Calculated properties

PF3 on the Mo/Si-terminated (110) surface of tetragonal MoSi2 / RPBE//rev-vdW-DF2 (remark: the same calculation in rev-vdW-DF2 missed its lab check on binding energies) / ΔG_ads (harmonic approximation, 200 °C, 10 Pa) 0.11 eV / ΔG_ads (harmonic approximation, 300 °C, 10 Pa) 0.36 eV / ΔG_ads (harmonic approximation, 400 °C, 10 Pa) 0.60 eV